Computed values

With r2SCAN+rVV10, we obtain for the band of the Si-O stretch of OH bonded to Si (mixed with the bend of OH bonded to Si; motion of the slab's own bonds; 5 modes per cell) at the reacting site before the step Zn-O-H* + HfCl4 → Zn-O-HfCl3* + HCl (earlier: ZnMe2 binds at O-H and loses Me as CH4, then H2O replaces the grafted group's Me with OH, releasing CH4) on α-cristobalite SiO2(101) with 4.9 single silanols per nm² (1.6 nm² cell) (remark: such values missed their lab check in r2SCAN+rVV10) an intensity-weighted harmonic frequency ΣI_iω_i/ΣI_i of 930 1/cm and a harmonic frequency with H replaced by D of 916 1/cm.